[Ga(H2PO4)(H2O)5]²⁺ + H2PO4⁻ = [Ga(H2PO4)2(H2O)4]⁺ + H2O (aqueous), ligand, in any protonation state: phosphate by LC-ωPBE-D3(BJ)/SMD//B3LYP-D4 with no outer waters (remark: the same calculation in ωB97M-V/SMD missed its lab check; the method's mean absolute error on like measurements is 8.8 log units) → log₁₀ K_bind (25 °C) 10.9
amorphous Ga-Zn oxide (Ga:Zn = 2:1), Ga atom (neighbours O at 1.83, 1.88, 2.03 and 2.20 Å; nearest metal Ga at 2.74 Å; 1.86 Å from the defect) at an O vacancy (charge +1; the missing O was bonded to 3 Ga; nearest metals Ga at 1.6 Å, Ga at 1.9 Å, Ga at 2.1 Å, Zn at 3.2 Å and Ga at 3.2 Å) by r2SCAN meta-GGA (remark: a learned potential made the glass; this form is never the stable one in HSE06) → s-channel spin population in the atom's projector augmented-wave sphere 0.072 electrons, p spin population ρ_p inside the atom's PAW sphere 0.065 electrons, atomic d spin population ρ_d within the PAW radius 0.008 electrons
hafnium carbide (HfC) [Fm-3m, No. 225], H bound to the C vacancy, H next to 6 Hf by r²SCAN+rVV10 on rescaled r²SCAN geometries (remark: not checked against measurements) → binding energy E_b between the vacancy and the H interstitial (zero-point vibrations omitted, positive if binding is favourable) 1.75 eV, H–vacancy binding energy (relative to interstitial H, positive for attraction, with r2SCAN ZPE correction) 1.92 eV
intermetallic AuAl2 [Fm-3m, No. 225], fluorite-type structure, in shear on (001) along [100], other stresses relaxed by DFT (PBEsol) (remark: the same calculation in r2SCAN missed its lab check; the structure may change to another form before the highest stress) → theoretical shear strength at the first true-stress peak 4.19 GPa
bare CoSi2(111), ending in a Si-Co-Si trilayer, S atom (bonded to 2 O, and to Co of the surface) of intact adsorbed SO2, coverage 0.91 per nm² by RPBE ΔSCF on r²SCAN+rVV10 geometries (remark: its lab check passed, but had no case like this) → S 2p3/2 binding energy (referenced to the Fermi level, calibrated to one measured line) 164.86 eV
N_O in amorphous Ga-Zn oxide (Ga:Zn = 1:1), at an O site originally bonded to Ga at 1.79 Å, Zn at 1.90 Å, Zn at 1.95 Å by HSE06 hybrid DFT (remark: a learned potential made the glass; not checked against measurements, and a related check on crystals missed; a single hole may be bound too weakly; one site in one model; includes a lasting rearrangement of the glass) → E_CBM - E(+/0) 1.31 eV, E(+/0) - E_VBM 1.54 eV
ScF3(100) slab at its fivefold-coordinated site, reaction Sc* + 3 F* + HNMe2(g) → Sc vacancy + ScF2(NMe2)(g) + HF(g) at a top Sc atom (originally bonded to 5 F), 1.62 nm² cell by RPBE//r²SCAN+rVV10 (remark: r2SCAN+rVV10 missed its lab check on which materials etch; the vacancy's form may be peculiar to r2SCAN+rVV10) → total reaction energy per atom removed 5.86 eV
gaseous SiCl3(acac)⁻, doublet, anion of: (acetylacetonato)trichlorosilane by ωB97X-D3(BJ) → minimum bond angle θ(Cl–Si–O) 87 degrees, max. bond angle Cl-Si-O 176 degrees, θ_O-Si-O 96 degrees
a single Ta adatom at a close-packed step of Mo(110) by transition-state theory on RPBE with r²SCAN+rVV10's prefactor (remark: the same calculation in r2SCAN+rVV10 missed its lab check on barriers; the prefactor is assumed, and may be tenfold off) → Γ_ex per path for step descent at 25 °C 4.2 s⁻¹, Γ_ex per path for step descent at 100 °C 870 s⁻¹, Γ_ex per path for step descent at 250 °C 380000 s⁻¹, Γ_ex per path for step descent at 400 °C 1.1e+07 s⁻¹
titanium silicide (TiSi) [Pnma, No. 62], C at an interstitial site (C(i)) by RPBE + defect scattering theory (remark: not checked against measurements; only the initial slope, as a whole at.% may add far less; another form has nearly the same energy) → Tr(Δρ_0)/(3c) (c → 0) 33.1 μΩ cm per at.%
gas-phase ion-pair formation e⁻ + Si(vinyl)F2 → Si(vinyl)F⁺ + F⁻ + e⁻ by ωB97M-V//ωB97X-D3(BJ) (remark: not checked against measurements) → reaction threshold energy from thermochemistry at 0 K 10.28 eV
Cl/Si(100)-(2×1) (1 ML, one Cl per dimer atom), C atom (in C3H6O2; bonded to 3 H and C) of reacted EtCOOH (inserted into a surface Si-Si bond), coverage 0.85 per nm² by r²SCAN ΔSCF on r²SCAN+rVV10 geometries (remark: not checked against measurements; other products may be lower) → core-level C 1s binding-energy shift (relative to C bonded to 3 H and C in gaseous EtCOOH) -0.71 eV, initial-state part of the C 1s shift (relative to C bonded to 3 H and C in gaseous EtCOOH) 0.87 eV, final-state (screening) part of the C 1s shift (relative to C bonded to 3 H and C in gaseous EtCOOH) -1.58 eV
the second transition state in the aqueous cleavage of the Si-N bond of Si(NH2)3-NH2 (a cluster model of silicon nitride) by HF2⁻ with NH4⁺, 3 further explicit waters, etchant at 1 mol/L, its parts already together, associative path; at this point: H transfer by B3LYP-D4/C-PCM → Si–N distance to the leaving group 1.818 Å, imaginary frequency (absolute value) 918 cm^-1
SiGe [F-43m], recoiling Ge atom, bonded to 4 Si, 144-atom cell at 0 K, kicked along [0.32 -0.48 1], 26° from pointing at a bonded neighbour, on a line that passes 1.1 Å from the Si atom 2.2 Å ahead, one trajectory after a recoil of 17.2 eV by r²SCAN molecular dynamics → number of germanium vacancies remaining 0.00, number of silicon vacancies remaining 1, residual misplaced atom count (interstitial, shifted or anti-site) 1, number of replacement atoms (excluding antisites) 0.00, final PKA displacement 0.3 Å
diamond-cubic Ge [Fd-3m], interstitial Ni by DD-RSH-CAM (remark: a lower state may be missing; a further charge may be stable; this method missed its lab check) → most positive stable charge state 1 e, lowest charge state that is stable 0.00 e
gas-phase reaction cyclo[C(CH3)(SiI3)CHCHCHCH] → MeCp + SiI3 by ωB97M-V//PBE0-D3(BJ) (remark: not checked against measurements) → enthalpy of reaction at 298 K 268.4 kJ mol⁻¹
O/Pt(111) (single adatom) by RPBE (remark: the same calculation in r2SCAN+rVV10 missed its lab check on barriers) → lowest hopping diffusion barrier 0.575 eV
reaction Co(Me-amd)2* + H* → Co(Me-amd)* + HMe-amd* on Al/Co-terminated CoAl(110), HMe-amd: N,N'-dimethylacetamidine, Me-amd: N,N'-dimethylacetamidinate by harmonic transition-state theory on r²SCAN+rVV10//rev-vdW-DF2 (remark: the same calculation in rev-vdW-DF2 missed its lab check on barriers; the energy of spin polarization is rev-vdW-DF2's; the saddle has no imaginary mode on a rigid slab; the program warned about an electronic state; may be too high, as its change with spin is borrowed; the saddle is only one stage's, and another may be higher; DFT didn't follow the whole path; the slab's lower magnetic state isn't used) → log10 k_b (s⁻¹ per site, unit coverages) at 300 °C -1.3
β-Si3N4, C-H pair (C(N)–H(i)), charge -1, spin 1/2, on the N site with 3 Si at a mean 1.74 Å, about Cs symmetry, nucleus: H with 1 C at 1.11 Å, part of the defect, 4.66 Å from the atom with the most spin by HSE06 hybrid DFT (remark: this charge is never the stable one) → ¹H Fermi contact coupling 14.9 MHz, ¹H dipolar hyperfine coupling T (A∥ = a_iso + 2T) 0.85 MHz, Voronoi spin population of the atom 0.009 electrons, net s-electron spin within the atom's projector augmented-wave sphere 0.004 electrons
H_i in a-InGaZnO4 (quench rate 3 K/ps), 168-atom sample no. 1, Fermi level at the conduction band minimum, against ½H2 by HSE06 hybrid DFT (remark: a learned potential made the glass; not checked against measurements) → E_f at the most stable site (q = +1) -1.07 eV, ΔE_f(q = -1) at the lowest-energy site, with q = -1 limited to the hydride 0.90 eV
gas-phase reaction Hf(CH3O)3Cp + SiH(OSiH3)3 → Hf(Si(OSiH3)3)(CH3O)2Cp + CH3OH, second reactant: a molecular model of a hydride; surface modeled: silica by PW6B95-D3(BJ)//ωB97X-D3(BJ) (remark: not checked against measurements) → ΔH_rxn at 298 K 138.4 kJ mol⁻¹
a-Hf2Si, melt-quenched by r²SCAN on PBEsol geometries (remark: not fully relaxed; a learned potential made the glass) → rough relative contribution of hafnium to the PDOS at the Fermi level 95 %, rough relative contribution of silicon to the PDOS at the Fermi level 5 %
gas-phase abstraction Hf(N(CH3)2)4 + H → Hf(CH3NCH2)(N(CH3)2)3 + H2 by ωB97M-V//ωB97X-D3(BJ) (remark: this method missed its lab check on activation energies) → doublet TS enthalpy relative to isolated reactants (T = 298 K) 10.3 kJ mol⁻¹
methylated amorphous SiO2 (a model of SiOCH), with 2.8 Si-CH3 and 1.4 OH per nm², tetrakis(dimethylamido)zirconium adsorbed, 1.45 nm² cell by transition-state theory on optB88-vdW//r²SCAN+rVV10 (remark: not checked against measurements; one patch of a glass that a learned potential made; the slab may have a lower form) → Arrhenius activation energy for molecular desorption (250 °C) 1.26 eV, base-10 logarithm of the rate constant for desorption of the intact molecule in s⁻¹ at 150 °C 7.2, base-10 logarithm of the rate constant for desorption of the intact molecule in s⁻¹ at 250 °C 10.1, base-10 logarithm of the rate constant for desorption of the intact molecule in s⁻¹ at 350 °C 12.1